Simulation summary

We ran GAM on a neutral copper antisite on the phosphorus site ($\mathrm{Cu_{P}}$) in Cu$_{5}$AgP (P4/mmm) (28-atom host supercell) and found that its DOS near E$_{F}$ (about ±0.4 eV) is 0.308 states/eV per atom.
When a neutral Zn vacancy in Zn2Si3O8 (C2/m) (26-atom cell) is calculated with HSE12s (remark: doubtful: the moment doesn't fit the electron count, so bands are partly filled on this k-mesh), the calculated maximum bandgap in the neighbourhood of the Fermi energy is 3.680 eV, the calculated gap between the highest occupied and lowest unoccupied levels is 0.000 eV, the total spin magnetic moment of the cell is 1 μB and the maximum spin magnetic moment on a single atom is 0.579 μB.
When Ti2NbC2N (I4mm) is calculated with HSE06, the calculated band gap is 0.00 eV.
We ran PBEsol on Ni$_{2}$Pt$_{2}$CoSi$_{4}$ (P3m1) and found that its second-order elastic constant C$_{33}$ is 247.3 GPa, its second-order elastic constant C$_{44}$ is 4.56 GPa and its isotropic Poisson ratio (VRH) is 0.427.